{"formula": "Zn₅NbZr₄", "sg": "P4/mmm, tetragonal", "xc": "HSEsol", "calculated VBM–CBM gap [eV]": 0.00}
{"formula": "Sn₂MnO₂Cl₂", "sg": "C2/m, monoclinic", "xc": "SCAN+rVV10", "remark": "not the ground state", "calculated VBM–CBM gap [eV]": 1.60}
{"formula": "Mo₃Ti(010) surface", "sg": "Cmmm, orthorhombic", "case": "slab thickness = 6.7 Å", "xc": "WC", "calculated VBM–CBM gap [eV]": 0.00}
{"formula": "NiCo₂PtGe₄", "sg": "Pm, monoclinic", "xc": "GGA-PBEsol", "calculated VBM–CBM gap [eV]": 0.00}
{"formula": "Cd5S3SeTe", "sg": "Imm2", "case": "(010) surface, 4.3 Å film", "xc": "GGA-PBEsol", "calculated VBM–CBM gap [eV]": 1.51}
{"formula": "BaMgPtGe2", "sg": "I-4m2", "case": "(100) surface, 6.6 Å film", "xc": "SG4", "calculated VBM–CBM gap [eV]": 0.00}
{"formula": "ZrBa₂Li₂S₅(010) surface", "sg": "C2/m, monoclinic", "case": "slab thickness = 8.0 Å", "xc": "rVV10", "calculated VBM–CBM gap [eV]": 2.11}
{"formula": "W₄Ti(101) surface", "sg": "I4/m, tetragonal", "case": "slab thickness = 8.6 Å", "xc": "mBEEF", "calculated VBM–CBM gap [eV]": 0.00}
{"formula": "SnInZn₂Ba", "sg": "P4/nmm, tetragonal", "xc": "HISS", "calculated VBM–CBM gap [eV]": 0.00}
{"formula": "ordered Pt₃Si₀.₅Ge₀.₅", "sg": "I-42m, tetragonal", "xc": "HSE12s", "calculated VBM–CBM gap [eV]": 0.00}
{"formula": "SnBeSb₂", "sg": "I-42d, tetragonal", "xc": "HSE", "calculated VBM–CBM gap [eV]": 0.60}
{"formula": "FeIrPt6", "sg": "I4/mmm", "case": "(100) surface, 9.6 Å film", "xc": "HSE", "calculated VBM–CBM gap [eV]": 0.00}
{"formula": "BiLu₂O₂", "sg": "I4/mmm, tetragonal", "lab value": "band gap = 0 eV (ThCr2Si2 type, a metal, no gap)", "xc": "r²SCAN", "calculated VBM–CBM gap [eV]": 0.00}
{"formula": "KBr₂(010) surface", "sg": "C2/m, monoclinic", "case": "slab thickness = 9.8 Å", "xc": "HSE", "calculated VBM–CBM gap [eV]": 3.32}
{"formula": "NiPdCo₄(010) surface", "sg": "Amm2, orthorhombic", "case": "slab thickness = 7.6 Å", "xc": "HSE", "calculated VBM–CBM gap [eV]": 0.00}
{"formula": "Mn₂CuCrO₄F₄", "sg": "Immm, orthorhombic", "xc": "BEEF-vdW", "calculated VBM–CBM gap [eV]": 0.00}